Simulation summary

LDA (VWN) gives Ga2AlCu2Sc [Cccm, No. 66] (remark: doubtful: it includes the strain energy of another functional's geometry) an energy of mixing from ScCu2Al3 and ScCu2Ga3 in the P6/mmm structure of -15.56 meV/atom.